## Be3Ti (space group C2/m, #12), neutral vacant beryllium site (site 2 of 3), 36-atom cell, Be-rich
PET-OMat-S (machine-learned potential) results
E_f: 1.50 eV

## NbVN2 (space group Pmm2, #25), neutral antisite niobium on the vanadium sublattice, 32-atom cell, from the pure elements
DFT-PBEsol results
E_f: 0.04 eV

## Ti2N2FBr, neutral vacant nitrogen site (site 2 of 2) in a sheet, 24-atom cell, from the pure elements
SevenNet-0 (machine-learned potential) results
E_f: 2.40 eV

## GeSiO4 (space group Cmmm, #65), neutral vacant oxygen site (next to 1 Ge and 2 Si), under -1.5% of biaxial strain in the (001) plane ({001} on the underlying tetragonal axes), 24-atom cell, from the pure elements
PBEsol+D3(BJ) results
remark: doubtful: it includes the strain energy of another functional's geometry
E_f: 4.67 eV

## zinc-blende GaP (space group F-43m), neutral Ga vacancy, 32-atom cell, P-rich
DFT-r2SCAN results
E_f: 3.75 eV

## ScIn2AlO6 (space group R3, #146), neutral interstitial lithium, 40-atom cell, from the pure elements
LAK results
remark: doubtful: it includes the strain energy of another functional's geometry
E_f: 0.91 eV

## CdZn5S4Se2 (space group P3m1, #156), neutral antisite cadmium on the sulfur sublattice (site 4 of 4), 36-atom cell, from the pure elements
PET-OMat-S (machine-learned potential) results
E_f: 4.06 eV

## Hf8C5 (space group R-3m), neutral Hf vacancy (4-fold site), 26-atom cell, C-rich
DFT-PBEsol results
E_f: 5.16 eV

## InGa3O6 (space group Cm, #8), neutral vacant oxygen site (site 2 of 6), 30-atom cell, from the pure elements
DFT-r2SCAN results
E_f: 4.46 eV

## Al3PAs2 (space group P3m1, #156), neutral vacant phosphorus site, 24-atom cell, from the pure elements
DFT-PBE results
remark: doubtful
E_f: 3.96 eV

## Al4HfZrC5 (space group R3m, #160), neutral vacant aluminum site (site 3 of 4), 33-atom cell, from the pure elements
PET-OMat-S (machine-learned potential) results
E_f: 5.94 eV

## AuCrS2 (space group R-3m), neutral H interstitial, 32-atom cell, from the pure elements
PET-OMat-S (machine-learned potential) results
E_f: 0.61 eV

## chalcopyrite CuGaTe2, neutral interstitial lithium, 32-atom cell, from the pure elements
PW91 results
remark: doubtful: it includes the strain energy of another functional's geometry
E_f: -0.26 eV

## moncheite (PtTe2), neutral antisite tellurium on the platinum sublattice, 27-atom cell, Pt-rich
PET-OMat-S (machine-learned potential) results
E_f: 2.58 eV

## HfTiSi4 (space group F222, #22), neutral interstitial oxygen, 36-atom cell, from the pure elements
DFT-PBE results
remark: doubtful: it includes the strain energy of another functional's geometry
E_f: -0.99 eV

## CaCu5-type LaCu5, neutral vacant copper site (6-fold site), 36-atom cell, La-rich
DFT-r2SCAN results
E_f: 0.69 eV

## Sn9Si3O16 (space group C222, #21), neutral vacant oxygen site (site 5 of 6), 28-atom cell, from the pure elements
SevenNet-l3i5 (machine-learned potential) results
E_f: 3.41 eV

## Cd2PI (space group P3m1, #156), neutral vacant phosphorus site, 36-atom cell, from the pure elements
DFT (LDA) results
remark: doubtful: it includes the strain energy of another functional's geometry
E_f: 1.00 eV

## Cd2HgS2Se (space group P3m1, #156), neutral vacant cadmium site (next to 1 S and 3 Se), 24-atom cell, from the pure elements
DFT-PBEsol results
remark: doubtful: it includes the strain energy of another functional's geometry
E_f: 3.52 eV

## InAlSb2 (space group P-4m2), neutral Al vacancy, 32-atom cell, from the pure elements
DFT-r2SCAN results
E_f: 2.95 eV

## WMoC2 (space group Pmm2, #25), neutral vacant tungsten site, 32-atom cell, from the pure elements
DFT-PBEsol results
E_f: 6.61 eV

## LiOH, neutral Li vacancy in a sheet, 24-atom cell, from the pure elements
PBE+D3(BJ) results
E_f: 4.73 eV

## NaSrIn3P4 (space group P-43m, #215), neutral indium self-interstitial, 36-atom cell, from the pure elements
PBEsol+D3 results
remark: doubtful: it includes the strain energy of another functional's geometry
E_f: 0.40 eV

## α-LiSiNO, neutral lithium self-interstitial, 32-atom cell, from the pure elements
MACE-MPA-0 (machine-learned potential) results
E_f: 0.27 eV

## ScCdInO4 (space group R3m), neutral Cd vacancy, 49-atom cell, from the pure elements
r2SCAN+D3(BJ)-ATM results
E_f: 6.10 eV

## CuPt-ordered Ga2AsSb, neutral interstitial hydrogen, 28-atom cell, from the pure elements
PBE+D3(BJ) results
remark: doubtful: it includes the strain energy of another functional's geometry
E_f: 1.15 eV

## MgZnO2 (space group P3m1), neutral O vacancy (next to 3 Mg and 1 Zn), 36-atom cell, from the pure elements
DFT-PBE results
E_f: 5.29 eV

## TiSSe (space group P-3m1, #164), neutral antisite selenium on the sulfur sublattice, 24-atom cell, from the pure elements
PET-MAD-S 1.6 (machine-learned potential) results
remark: doubtful: it includes the strain energy of another functional's geometry
E_f: 0.44 eV

## Mg2SnGeO6 (space group R3, #146), neutral vacant tin site, 40-atom cell, from the pure elements
r2SCAN+D3(BJ) results
remark: doubtful: it includes the strain energy of another functional's geometry
E_f: 11.09 eV

## Ti3Mo3C2P4 (space group P-3m1, #164), neutral titanium self-interstitial, 48-atom cell, from the pure elements
r2SCAN+D3(BJ)-ATM results
E_f: 3.28 eV

## ZrTiH2 (space group Pmmm, #47), neutral interstitial carbon, 32-atom cell, from the pure elements
DFT-PBEsol results
E_f: -0.58 eV

## CdZn3S2Se2 (space group P3m1, #156), neutral vacant zinc site (next to 4 Se), 32-atom cell, from the pure elements
DFT (LDA) results
remark: doubtful: it includes the strain energy of another functional's geometry
E_f: 3.56 eV